Formula & Symmetry & Case & Theory & Remark & Result \\
\hline
scandium osmium carbide (Sc3OsC4) & No. 71 & - & DFT-HSE06 & not checked against measurements; the lattice has imaginary phonons at 295 K in one or more functionals & product ρλ of resistivity and mean free path (constant mean free path, along a) 28.9 ×10⁻¹⁶ Ω m²; product ρλ of resistivity and mean free path (constant mean free path, along b) 8.97 ×10⁻¹⁶ Ω m²; product ρλ of resistivity and mean free path (constant mean free path, along c) 108 ×10⁻¹⁶ Ω m²; product ρλ of resistivity and mean free path (constant mean free path, averaged over directions) 19.3 ×10⁻¹⁶ Ω m² \\
clean GaP(001)-2×4 with mixed dimers & - & reaction Zn(C2H5)2(g) → ZnC2H5* + C2H5* (dissociative adsorption; ZnC2H5 goes to the P atom and C2H5 to the Ga atom) at the two atoms of one dimer (bare Ga and bare P), 2.36 nm² cell & r2SCAN+rVV10 & - & length of the new Zn-P bond in the product 2.23 Å; length of the new C-Ga bond in the product 1.99 Å \\
thermal ALD of CuAl2 on Al/Cu-terminated θ-CuAl2(101) from Cu(hfac)(cod), then Al(N(CH3)2)3, then H2 & - & doses: 10 Pa for 2 s then 100 Pa for 10 s then 100 Pa for 10 s, with 5 s purges, cod: 1,5-cyclooctadiene, hfac: hexafluoroacetylacetonate & a mean-field microkinetic model on optB88-vdW//rev-vdW-DF2 (worse than guessing on published processes) & this model missed its lab check; the precursor already loosens a ligand as it lands; the model has no sink for the precursor's carbon, so any that stays limits growth; saturation is unsure, as dense layers rebuild the surface; no growth of CuAl2, with solid AlF3 favoured; that may be false, as this functional puts deposition too far uphill & net Al growth per cycle (100 °C) 0.00 atoms/nm²; net Cu growth per cycle (100 °C) 0.00 atoms/nm² \\
single O vacancy in the near-interface region of an amorphous SiO2/(-201)-oriented β-Ga2O3 structure & - & 0.4 Å into the amorphous SiO2 from interface 1, total charge +2, reaction: H in the O vacancy + H on a nearby anion → the vacancy + H2 & DFT-r2SCAN & one path at one site in one model; an end point may not be fully relaxed; more than one step, with one saddle converged; the reactants have a lower arrangement; the products have a lower arrangement; only H's modes are counted; not checked against measurements & zero-point correction to the forward barrier (with hydrogen) -0.123 eV; zero-point correction to the forward barrier (with deuterium) -0.087 eV; zero-point correction to the reverse barrier (with hydrogen) 0.020 eV; zero-point correction to the reverse barrier (with deuterium) 0.014 eV; zero-point correction to the reaction energy (with hydrogen) -0.144 eV; zero-point correction to the reaction energy (with deuterium) -0.102 eV \\
hexafluoroacetylacetone (enol) adsorbed on bare MgO(100) & - & coverage 0.71 per nm², reacted: split into C5HO2F6 (on Mg) and H (on O), 1 O-H bond opened & ωB97M-V//r2SCAN+rVV10 & not checked against measurements; other products may be lower & reactive adsorption energy from the gas (negative if exothermic) -2.17 eV \\
O vacancy with 2 N in place of 2 O beside it near the interface of amorphous HfO2 on amorphous In2O3 & - & 1.0 Å into the amorphous HfO2 from interface 1 & HISS & one site in one model; a metastable level in HSE06; involves a charge at which two N have bonded as N2 or its anion; a nearby site is lower; a lower state of another sort isn't counted; the defect moves or rebonds away from this site; includes a wider rearrangement of the stack; the same calculation in HSE06 missed its lab check & transition level above valence band of amorphous In2O3 (+4/+3) 1.80 eV \\
H/Ge(100)-(2×1) (1 ML, one H per dimer atom) & - & C atom (in C6H18N3Ti; bonded to 3 H and N; one of 6 alike) of the adsorbed product of the step Ge-H* + Ti(NMe2)4 → Ge-Ti(NMe2)3* + HNMe2, coverage 0.78 per nm² & HSE06 ΔSCF on r2SCAN+rVV10 geometries & not checked against measurements; the product may have lower forms & core-level C 1s binding-energy shift (relative to C bonded to 3 H and N in gaseous Ti(NMe2)4, a mean over 8 such atoms) 0.02 eV \\
Mg/Mo co-substituted GaN in the layered hexagonal phase, kept flat, with cation-site fractions of 25% and 8.33%, respectively & - & stress-free, one quasi-random Ga32Mg12Mo4N48 cell & HSE06 on r2SCAN+rVV10 geometries & this method missed its lab check; an electronic state is unsure; a structure has almost no gap, so the k-mesh may be too coarse & calculated band gap (counting any defect levels) 0.50 eV \\